Within PBEsol ΔSCF on r²SCAN+rVV10 geometries, a surface In atom (bonded to 5 O, and to N of the adsorbate; 1.3 Å below the adsorbate-free surface's top heavy atom) beside the adsorbed product of the step O-H* + SiH2(NEt2)2 → O-SiH2(NEt2)* + HNEt2 on hydroxylated (111) surface of bixbyite-type In2O3 with a bridging OH coverage of 3.4 nm⁻² (θ = 0.56 nm⁻²) (remark: its lab check passed, but had no case like this; the product may have lower forms) is found to have a core-level In 3d5/2 binding-energy shift (relative to the substrate's own line) of 0.18 eV. A surface In atom (bonded to 3 As, and to O of the adsorbate; 0.6 Å below the adsorbate-free surface's top heavy atom; one of 2 alike) beside the adsorbed product of the step MoO2Cl2 → MoO2Cl* + Cl* on bare InAs(110) (coverage 0.64 per nm²) was studied in PBEsol ΔSCF on r²SCAN+rVV10 geometries (remark: its lab check passed, but had no case like this; the product may have lower forms), where its core-level In 3d5/2 binding-energy shift (relative to the substrate's own line) equals 0.07 eV. An In atom (bonded to 3 Cu of the surface) of reacted InI3 (split into In (on Cu) and 3 × I (on Cu)) on pristine copper (111) substrate (θ = 1.14 nm⁻²) was studied in PBEsol ΔSCF on r²SCAN+rVV10 geometries (remark: not checked against measurements; other products may be lower), where its core-level In 3d5/2 binding-energy shift (relative to In bonded to 3 I in gaseous InI3, after adding the adsorbate-free surface's work function) equals -3.23 eV. An In atom (bonded to 3 I, and to O of the surface) of intact adsorbed InI3 on α-cristobalite SiO2(101) with 4.9 single silanols per nm² (coverage 0.61 per nm²) was studied in HSE06 ΔSCF on r²SCAN+rVV10 geometries (remark: not checked against measurements), where its core-level In 3d5/2 binding-energy shift (relative to In bonded to 3 I in gaseous InI3) equals -1.08 eV.